Computed values

We ran DFT-r2SCAN on a nanosheet of Hf2ZrS4Se2 in No. 12 (1 monolayer) and found that its computed band gap is 1.24 eV.
We ran DFT-PBEsol on the (110) facet of CoCu2 in No. 12 (4.7-Å-thick slab) and found that its computed band gap is 0.00 eV.
We ran HSE06@PBE on the (11-20) facet of lutetium fluoride in No. 164 (7.7-Å-thick slab) and found that its computed band gap is 9.38 eV.
We ran DFT-PBE on HfZr2TiSi4 in No. 6 and found that its computed band gap is 0.00 eV.